Simulation summary

Compound	Space group	Method	ρ [g/cc]	Energy above the convex hull of competing phases [meV/atom]	Cohesion energy [eV per atom]	DOS(EF) [per eV per atom]
thorium platinum germanide (ThPtGe)	#189	r2SCAN	12.79	202	6.17	0.41